Calculated properties

Calculations on a free-standing 2D crystal of Y₂Se₃ with HSE06@PBE yield an ionization potential of 7.21 eV.

With MACE-MPA-0 (machine-learned potential), we obtain for Hf₃TiO₈ in #38 a volume of 11.0 Å³ per atom.

Calculations on MgZn₅P₄ in #111 with PET-OMat-S (machine-learned potential) yield a lowest optical phonon at the zone centre (negative if imaginary) of -71.96 cm⁻¹.

Calculations on HfWO₅ in #6 (uniaxial ε_[001] = +2.4%, ε⊥ = 0) with r2SCAN yield an energy relative to the unstrained cell of 4.782 meV/atom and a uniaxial stress, positive in tension of 4.571 GPa.

Calculations on Y₂Sc₃AlN₆ in #8 with PBEsol yield a formation energy of -1.75 eV per atom.

With PBEsol, we obtain for BaGa₂As₂ in #14 (-4.5% biaxial strain in (010), no Poisson relaxation) a mean distance to the nearest neighbour of 2.604 Å, a shortest distance from As to its first shell of neighbours of 2.452 Å and a longest distance from As to its first shell of neighbours of 2.545 Å.

Calculations on InGa3O6 in Cm (-3% uniaxial strain along [100]) with PBE yield an energy relative to the unstrained cell of 4.311 meV/atom and a uniaxial stress, positive in tension of -3.650 GPa.

With PET-MAD-S 1.6 (machine-learned potential), we obtain for Cs₂LiLaCl₆ in #123 (remark: without LO-TO splitting) a highest zone-center phonon frequency of 279 cm⁻¹.

With PBE, we obtain for Ta₂Nb₄C₃ in #164 (under uniaxial strain of -1.5% in the [11̄00] direction) a mean transverse strain of 0.436 %.

Calculations on Ga₆Al₂TeSe₇ in #156 with LDA (remark: doubtful: it includes the strain energy of another functional's geometry) yield a formation energy of -0.56 eV per atom.

Calculations on PbCaZr₂O₆ in #123 with MACE-MPA-0 (machine-learned potential) (remark: without LO-TO splitting) yield a highest zone-center phonon frequency of 774 cm⁻¹.

With HSE06@PBE, we obtain for Li₄TeSeO₈ in #38 (+1.5% (001) biaxial strain) a theoretical smallest direct gap of 4.488 eV.

With r2SCAN, we obtain for CuAu-ordered InGaSb₂ a volume of 32.0 Å³ per atom.

With PBE+D3(BJ), we obtain for MoSeTe in #186 (-1.6% (0001) biaxial strain) (remark: without LO-TO splitting) a highest zone-center phonon frequency of 326 cm⁻¹.

With r2SCAN, we obtain for perovskite CdSnO₃ a density of 7.590 g/cm³, a mean distance to the nearest neighbour of 2.106 Å, a lattice constant a of 5.616 Å, a lattice constant b of 7.922 Å, a lattice constant c of 5.491 Å and a shortest distance from Sn to another atom of 2.059 Å. Measurements on it find a density of 7.615 g/cm³ (perovskite type, X-ray cell volume) and a = 7.8 Å (perovskite, monoclinic pseudocubic cell, 8 formula units, on the paper's own axes).

Calculations on La₂Ni₄Zn₃Ge₃ in #191 (+1.2% (0001) biaxial strain) with SevenNet-0 (machine-learned potential) yield a volume of 17.1 Å³ per atom.